The ruthenium vacancy in monoclinic RuPS (No. 14) was studied in r²SCAN with HSE06 band edges (remark: further charges may be stable), where its unpaired electron count at charge +1 equals 1, its unpaired electron count at charge 0 equals 2, its unpaired electron count at charge -1 equals 1 and its unpaired electron count at charge -2 equals 0.00.

Pt on Si's site next to Sn on Si's site in diamond cubic Si (Fd-3m) was studied in HSE06 hybrid DFT, where its μ_spin(q = +2) equals 0 Bohr magnetons, its μ_spin(q = +1) equals 1 Bohr magnetons and its μ_spin(q = -1) equals 1 Bohr magnetons.

A silicon-on-beryllium antisite defect in chalcopyrite BeSiN₂ (growth conditions giving the lowest defect formation energy) was studied in r²SCAN with HSE06 band edges (remark: further charges may be stable), where its defect formation energy E^f for a mid-gap Fermi level equals -0.34 eV.

The tin vacancy in monoclinic SnSiSe₃ (No. 14) (growth conditions giving the lowest defect formation energy) was studied in r²SCAN+rVV10 with HSE06 band edges (remark: further charges may be stable), where its ΔEf(q = 0) with the Fermi energy at the VBM equals 1.45 eV, its ΔEf(q = -1) with the Fermi energy at the VBM equals 1.83 eV and its ΔEf(q = -2) with the Fermi energy at the VBM equals 2.43 eV.

As measured, Sn (gray, Fd-3m) has a formation enthalpy of -2.1 kJ/mol, or -0.0218 eV/atom (298 K, relative to white Sn). β-Sn (I41/amd) was studied in r2SCAN meta-GGA, where its E_form equals 0.13 eV per atom.

Al on Sn's site in ZnIn2SnP4 (I-42m) (in the growth that favours it most) was studied in r²SCAN with HSE06 band edges, where its defect formation energy E^f for a mid-gap Fermi level equals 0.18 eV.

Within r²SCAN+rVV10, the (20-1) facet of monoclinic BiTeSe (No. 12) (Se-terminated, with Te beneath) is found to have an outward relaxation of surface Se atoms relative to the slab center of 0.07 Å.

A lanthanum-on-strontium substitution in rhombohedral Sr₆CaHf(BO₃)₆ (No. 148) (growth conditions giving the lowest defect formation energy) was studied in r²SCAN with HSE06 band edges (remark: further charges may be stable), where its ΔEf(q = +1) with the Fermi energy at the VBM equals -3.58 eV.

The (100) facet of beta-SnB₄O₇ (SnO-terminated, with B beneath, from the bulk band edges) was studied in r2SCAN meta-GGA, where its VBM depth below vacuum equals 5.25 eV.

A fluorine-on-sulfur substitution in marrite (AgPbAsS₃) (crystallographic site 4e, x/a = 0.28, y/b = 0.05, z/c = 0.16) was studied in r²SCAN with HSE06 band edges (remark: further charges may be stable), where its ZPL (h⁺ capture at q = -1) equals 1.17 eV, its Franck-Condon shift dFC for capture of a hole by a center of charge -1 equals 0.49 eV, its average phonon energy ⟨ħω⟩ for hole trapping at a defect of charge -1 equals 17 meV, its S (Huang–Rhys, lower bound) for h⁺ capture at q = -1 equals 29.0, its classical barrier ΔEb for non-radiative hole capture in the -1 charge state equals 0.24 eV and its PL peak position for radiative hole capture by the -1 charge state equals 0.68 eV.

Within r²SCAN with HSE06 band edges, a nitrogen-on-oxygen substitution in monoclinic La₂O₂(SO₄) (No. 15) (8f (0.09, 0.37, 0.79), growth conditions giving the lowest defect formation energy) is found to have a defect formation energy E^f for a mid-gap Fermi level of 1.94 eV.

Within HSE06 hybrid DFT, the (110) facet of monoclinic ordered AgAlTe₁.₅Se₀.₅ (No. 5) (Ag-terminated, with Te beneath, from the bulk band edges) is found to have a VBM depth below vacuum of 5.66 eV.

Within r²SCAN with HSE06 band edges, Zr on Dy's site in DyMoO4Cl (C2/m) (remark: further charges may be stable) is found to have a number of unpaired spins in the +1 charge state (4f electrons not counted) of 0.00 and a number of unpaired spins in the 0 charge state (4f electrons not counted) of 1.

A self-trapped hole in Mg2HgCdSe4 (I-42m) was studied in r²SCAN+rVV10 (remark: no self-trapped carrier was found), where its self-trapping energy EST equals 0.00 eV.

Within r2SCAN meta-GGA, the (0001) surface of YPt2Sn (P63/mmc) (ending in half a plane of Pt over Sn) is found to have a workfunction of 4.49 eV.

The (01-11) facet of trigonal Ba₃HfSn₂O₉ (No. 164) (HfSn₂O₆-terminated, with Ba₃O₃ beneath, from the bulk band edges) was studied in r2SCAN meta-GGA, where its VBM depth below vacuum equals 6.05 eV.